[r²SCAN+rVV10] NH adsorbate on a clean TiO₂(101) substrate (anatase phase), coverage 0.86 per nm², intact (remark: a bond of the surface opens): deformation energy of the surface = 2.62 eV, deformation energy of the adsorbate = 0.01 eV, interaction energy of the deformed adsorbate and surface = -4.47 eV, nonlocal dispersion term of the adsorption energy = -0.12 eV, zero-point energy change on adsorption = 0.24 eV, highest harmonic wavenumber of the adsorbate = 3384 cm-1
[r²SCAN+rVV10] 2,2,6,6-tetramethyl-3,5-heptanedione (enol) adsorbed on Si(100)-(2×1), with one Cl on each dimer atom, coverage 0.42 per nm², intact: deformation energy of the surface = 0.01 eV, deformation energy of the adsorbate = 0.02 eV, interaction energy of the deformed adsorbate and surface = -0.57 eV, nonlocal dispersion term of the adsorption energy = -0.41 eV
[r²SCAN+rVV10] NH₃ adsorbed at the a-Al₂O₃ surface with an F density of 7.2 per nm², coverage 0.90 per nm², intact (remark: one small patch, and a learned potential made the glass; the surface is metastable, as it has a lower form; a bond of the surface opens): deformation energy of the surface = 0.67 eV, deformation energy of the adsorbate = 0.00 eV, interaction energy of the deformed adsorbate and surface = -2.41 eV, nonlocal dispersion term of the adsorption energy = -0.10 eV, zero-point energy change on adsorption = 0.15 eV, highest harmonic wavenumber of the adsorbate = 3560 cm-1
[r²SCAN+rVV10] SiMe3(OH) adsorbed on bare RuAl(110), coverage 1.00 per nm², intact: deformation energy of the surface = 0.05 eV, deformation energy of the adsorbate = 0.05 eV, interaction energy of the deformed adsorbate and surface = -1.14 eV, nonlocal dispersion term of the adsorption energy = -0.40 eV